Calculated properties

Within DFT-r2SCAN, a two-dimensional (2D) nanosheet of GeSc2Se4 (remark: doubtful) is found to have a conduction band minimum below the vacuum level of 4.95 eV.

A two-dimensional (2D) nanosheet of ZnSnSe2 (in-plane strain: +3.6%, biaxial) was studied in DFT-r2SCAN (remark: doubtful), where its conduction band minimum below the vacuum level equals 4.43 eV.

Within DFT-r2SCAN, a two-dimensional (2D) nanosheet of Sn3S4Se2 (in-plane strain: +1.5%, biaxial) is found to have a conduction band minimum below the vacuum level of 5.26 eV.

Within LAK, a two-dimensional (2D) nanosheet of chromium(III) oxide chloride (uniaxially strained in-plane by +1%, normal to a shortest lattice vector) is found to have a conduction band minimum below the vacuum level of 4.92 eV.

A sheet of YI3 (on the lattice of NpI3) was studied in DFT-r2SCAN, where its conduction band minimum below the vacuum level equals 3.63 eV.

Within DFT-r2SCAN, a two-dimensional (2D) nanosheet of stannic sulfide (in-plane strain: +1%, biaxial) is found to have a conduction band minimum below the vacuum level of 5.20 eV.

Within HSE12s, a sheet of WMoO6 (+0.8% biaxial strain in its plane) (remark: doubtful) is found to have a conduction band minimum below the vacuum level of 6.57 eV.

Within SCAN, a sheet of SnGeSe4 is found to have a conduction band minimum below the vacuum level of 5.64 eV.